trigonal Tl2SnSb2Te6 (space group P-31m, No. 162)
functional: r²SCAN+rVV10
volume: 34.8 Å³ per atom

tetragonal Fe6AlSn (space group P4/mmm, No. 123)
functional: DFT-r2SCAN
volume: 13.0 Å³ per atom

monoclinic Ba8MgSn7O16 (space group Cm, No. 8)
functional: r²SCANh
volume: 19.9 Å³ per atom

monoclinic Mg7Zn56SnO64 (space group Cm, No. 8)
functional: DFT-r2SCAN
volume: 11.9 Å³ per atom